Simulation summary

third transition state in the aqueous cleavage of the Ti-N bond of Ti(OH)3-NHTi(OH)3 (a cluster model of the oxidised surface of a nitride of Ti) by two HF, 3 further explicit waters, etchant at 1 mol/L, its parts already together, a path on which the metal first binds the new group; at this point: Ti-N breaks; B3LYP-D4/C-PCM; interatomic distance r(Ti-N) for the bond to the departing group 2.864 Å; imaginary frequency magnitude 53 cm-1
protonolysis reaction Ti(CH3)Cl3 + (CH3)2NNH2 → Ti(CH3N(CH3)NH)Cl3 + CH4 in the gas phase; ωB97X-D3(BJ); newly formed Ti–N bond distance in product 1 1.83 Å; Mayer bond order (MBO) of the newly formed Ti–N bond in the first product 1.42; Hirshfeld charge q(Ti) in the first product 0.41 e; interatomic distance R(H-C) of the newly created bond in the second product 1.10 Å; Mayer bond order of the new H-C bond in the second product 1.00